Calculated properties

## AgYSi [P6$_3$/mmc]
DFT (r2SCAN) results
formation energy: -0.6 eV per atom

## SnPt$_2$SrSi [P4/nmm]
WC results
remark: doubtful: it includes the strain energy of another functional's geometry
formation energy: -0.9 eV per atom

## NiCoTaSi$_3$ [R3m]
mBEEF results
remark: doubtful: it includes the strain energy of another functional's geometry
formation energy: -0.4 eV per atom

## AgAuZnGeTe4 [I-4], 1 + 1 superlattice
WC results
remark: doubtful: it includes the strain energy of another functional's geometry
formation energy: 0.0 eV per atom

## Al$_2$IrCoBe$_8$ [P$\bar{4}$m2], superlattice with 2/2 periodicity
hybrid DFT (HSE06) results
formation energy: -0.5 eV per atom

## Cu2TlInSe4 [P2221], 2 + 2 superlattice
DFT (r2SCAN) results
formation energy: -0.4 eV per atom

## Zn$_2$Rh$_2$Ir$_2$TiTa [P$\bar{4}$m2], superlattice with 2/2 periodicity
AM05 results
remark: doubtful: it includes the strain energy of another functional's geometry
formation energy: -0.6 eV per atom

## ZnCdCa$_2$Se$_4$ [Pmm2]
DFT (r2SCAN) results
formation energy: -1.3 eV per atom

## RuPS [P2$_1$/c]
DFT (r2SCAN) results
formation energy: -0.7 eV per atom

## InSmSe$_2$ [R$\bar{3}$m]
DFT (PBEsol) results
formation energy: -1.2 eV per atom

## Cu$_3$CoCd$_2$Mg$_2$ [P4mm], superlattice with 1/1 periodicity
PET-OMat-S (machine-learned potential) results
formation energy: 0.1 eV per atom

## A-type Lu2O3 [P-3m1]
MACE-MPA-0 (machine-learned potential) results
formation energy: -3.8 eV per atom
lab value: Lu2O3 (C-type, Ia-3): formation enthalpy -1878 kJ/mol

## WMoBC$_2$ [Imm2], superlattice with 3/3 periodicity
optPBE-vdW results
formation energy: 0.3 eV per atom

## MgSr$_3$Se$_2$S$_2$ [P4mm], superlattice with 4/4 periodicity
SCAN+rVV10 results
remark: doubtful: it includes the strain energy of another functional's geometry
formation energy: -2.1 eV per atom

## CuAgSc$_2$ [Cmcm]
DFT (PBEsol) results
formation energy: -0.3 eV per atom

## Ba$_4$SbBiO [I4mm]
hybrid DFT (HSE06) results
formation energy: -1.7 eV per atom

## Ti4WRu3 [P4/mmm]
hybrid DFT (HSE06) results
formation energy: -0.7 eV per atom

## TiNbC [P3m1], 3 + 3 superlattice
DFT (r2SCAN) results
formation energy: -0.7 eV per atom

## Cu$_2$NiCo [Imm2]
DFT (r2SCAN) results
remark: doubtful: it includes the strain energy of another functional's geometry
formation energy: 0.1 eV per atom

## PtGeSe [P2$_1$3]
DFT (r2SCAN) results
formation energy: -0.6 eV per atom

## RhZnTi$_4$ [P4/nmm], superlattice with 2/2 periodicity
DFT (r2SCAN) results
formation energy: -0.4 eV per atom

## Mg$_2$CaS$_3$ [P$\bar{3}$m1]
DFT (LDA) results
remark: doubtful: it includes the strain energy of another functional's geometry
formation energy: -1.9 eV per atom

## Rh$_3$Ir$_3$Hf$_4$ [Cmme], superlattice with 2/2 periodicity
DFT (PBEsol) results
formation energy: -0.7 eV per atom

## MnPd2Si [Cmcm]
DFT (r2SCAN) results
remark: doubtful: it includes the strain energy of another functional's geometry
formation energy: -0.6 eV per atom

## SnSiO$_4$ [I$\bar{4}$m2]
SevenNet-l3i5 (machine-learned potential) results
formation energy: -1.9 eV per atom

## FeMnTa [Imma]
DFT (PBEsol) results
formation energy: -0.3 eV per atom

## Ga$_4$P$_2$SbAs [Cm], superlattice with 1/1 periodicity
DFT (LDA) results
formation energy: -0.3 eV per atom

## monoclinic Hf1 Te8 Ti2 Zr1 [P2/m, no. 10], 1/1 SL
r2SCAN+D3(BJ) results
formation energy: -0.9 eV per atom

## NiPt$_2$PdSi$_2$ [P3m1]
DFT (r2SCAN) results
formation energy: -0.6 eV per atom

## Hf$_2$ZrSe [Cmcm]
DFT (PBEsol) results
formation energy: -0.7 eV per atom

## TaNbIr6 [P-3m1], 2 + 2 superlattice
hybrid DFT (HSE06) results
remark: doubtful: it includes the strain energy of another functional's geometry
formation energy: -0.8 eV per atom

## Cu3AsSe2S2 [P-42m], 2 + 2 superlattice
hybrid DFT (HSE06) results
remark: doubtful: it includes the strain energy of another functional's geometry
formation energy: -0.2 eV per atom